## HfO2 (P2_1/c), Cu_i migration, monoclinic, doubly positive, unpaired electrons: 1
DFT-HSE06 results
E_mig for 3D diffusion: 3.15 eV

## Ba3Sc2O5S (P4/mmm), vacancy-mediated O self-diffusion, ion charge: -2, path: the easiest
r2SCAN on a learned potential's paths results
migration energy barrier: 0.68 eV

## Y2O3, Y-vacancy-assisted migration of Y-site Al, bixbyite, triply negative
DFT-HSE06 results
remark: this method missed its lab check
barrier to long-range migration in 3D: 2.12 eV

## Sc2O3 (Ia-3), Sc-vacancy-assisted migration of Sc-site Y, bixbyite, triply negative
DFT-r2SCAN results
E_m along [1 1 -1]: 2.66 eV
maximum saddle-point energy of jumps in which the solute moves: 2.58 eV
upper bound on the 3D migration barrier: 2.76 eV

## WS2, H_i migration, bulk 2H, singly positive
RPA+ on HSE06's orbitals results
remark: The program warned of gap_may_close; this method missed its lab check
hopping barrier within the (0 0 1) plane: 0.36 eV

## YOF (R-3m), C migration by the interstitial mechanism, rhombohedral, charge -2
DFT-HSE06 results
remark: At the highest saddle the closed shell isn't the lowest electronic state
barrier to migration along the (0 0 1) plane: 2.50 eV

## GaAs, B_i migration, zinc-blende, singly negative
DFT-HSE06 results
barrier to long-range migration in 3D: 0.98 eV

## BeO (P63mc), B migration by the interstitial mechanism, wurtzite, charge +3
DFT-r2SCAN results
remark: r2SCAN's barrier changed by +0.32 eV from the smaller supercell to the larger, so it may not be converged in the cell's size
E_mig for 3D diffusion: 1.81 eV

## CaF2 (Fm-3m), He migration by the interstitial mechanism, fluorite-type, charge 0
DFT-HSE06 results
E_mig for 3D diffusion: 1.52 eV

## Al2O3 (C2/m), O-vacancy-assisted migration of O-site C, θ-phase, net charge 0
DFT-r2SCAN results
remark: r2SCAN's barrier changed by +0.39 eV from the smaller supercell to the larger, so it may not be converged in the cell's size
E_m along [0 1 0]: 3.39 eV
upper-bound migration energy E_m parallel to the (1 0 0) plane: 3.86 eV
upper bound on the 3D migration barrier: 4.94 eV

## SiC, Si-vacancy-assisted migration of Si-site P, 4H, singly positive
RPA+ on HSE06's orbitals results
remark: The program warned of excitonic_instability at the lowest form or on the highest hop, so an electronic state may not be the lowest; At the highest saddle the closed shell isn't the lowest electronic state; If the spin changes on the way, to 2 unpaired electrons, the barrier in r2SCAN could be as low as 5.53 eV; If the spin changes on the way, to 2 unpaired electrons, the barrier in HSE06 could be as low as 6.24 eV; The program warned of gap_may_close; this method missed its lab check
hopping barrier within the (0 0 1) plane: 6.52 eV

## InP, N_i migration, zinc-blende, net charge 0, unpaired electrons: 1
DFT-r2SCAN results
remark: In r2SCAN, at the highest saddle, a mostly filled level lies 0.20 eV above the host's conduction edge, so with that method's gap the defect may not hold this charge there
barrier to long-range migration in 3D: 1.39 eV

## ordered In0.5Ga0.5As (P-4m2), Sn_i migration, ordered zinc-blende, doubly positive
DFT-r2SCAN results
remark: In r2SCAN a form with the displaced host atom further from the guest, or the host further rearranged, lies up to 0.1 eV below the lowest compact form
barrier to migration along the (0 0 1) plane: 0.89 eV
upper bound on the 3D migration barrier: 0.95 eV

## Si, Si-vacancy-assisted migration of Si-site S, diamond-cubic, net charge 0
RPA+ on HSE06's orbitals results
remark: By r2SCAN's final energies the form with 2 unpaired electrons is 0.03 eV lower, but its own barrier failed a test; By HSE06's final energies the form with 2 unpaired electrons is 0.12 eV lower, but its own barrier failed a test; HSE06's gap at that k-point is only 0.24 eV in one structure, and the RPA is unsure at small gaps; HSE06's own value at that k-point differs by 0.47 eV from that with the cell's usual sampling, so the defect's levels disperse or its state differs; The program warned of excitonic_instability and gap_may_close; this method missed its lab check
barrier to long-range migration in 3D: 1.87 eV

## SnO2 (P42/mnm), S migration by the interstitial mechanism, rutile, charge +2
DFT-HSE06 results
E_m along [0 0 1]: 1.40 eV

## LaAlO3, O-vacancy-assisted migration of O-site N, rhombohedral, singly positive
RPA+ on HSE06's orbitals results
remark: this method missed its lab check
barrier to long-range migration in 3D: 1.39 eV

## C, W_i migration, diamond-cubic, net charge 0
CCSD(T) embedded in RPA+ results
remark: The region's orbitals weren't clearly set apart from the rest in both structures, so the two regions may not be alike; The program warned of embedding_orbital_count_uncertain
barrier to long-range migration in 3D: 4.20 eV

## SrTiO3, C_i migration, tetragonal, net charge +4
CCSD(T) embedded in RPA+ results
remark: r2SCAN's value in the smaller cell, where this and the later corrections are taken, differs from the larger cell's by 0.23 eV; this method missed its lab check
barrier to long-range migration in 3D: 2.23 eV

## CaV2O6 (C2/m), vacancy-mediated O self-diffusion, ion charge: -2, path: the easiest
HSE06 on a learned potential's paths results
migration energy barrier: 0.01 eV

## α-CuInSe2, Cu_i migration, path: the easiest
r2SCAN on a learned potential's paths results
migration energy barrier: 0.15 eV

## SrCl2, vacancy-mediated Cl self-diffusion, fluorite-type, singly positive
RPA+ on HSE06's orbitals results
migration energy for a nearest-neighbour jump of 3.50 Å: 0.22 eV

## BN, S_i migration, zinc-blende, net charge 0
RPA+ on HSE06's orbitals results
remark: this method missed its lab check
barrier to long-range migration in 3D: 4.78 eV

## SiGe, Cu migration by the interstitial mechanism, ordered zinc-blende, charge 0, unpaired electrons: 1
DFT-r2SCAN results
remark: At the lowest form or the saddle a carrier is only weakly bound, and spreads over much of the supercell; The lowest form's or the saddle's largest moves, in the smaller cell and then in HSE06, add up to over 0.8 Å, so HSE06's value is less sure
barrier to long-range migration in 3D: 0.35 eV

## AlN, Ge_i migration, wurtzite, net charge +4
CCSD(T) embedded in RPA+ results
remark: In r2SCAN a form with the displaced host atom further from the guest, or the host further rearranged, lies up to 0.5 eV below the lowest compact form; this method missed its lab check
hopping barrier within the (0 0 1) plane: 2.65 eV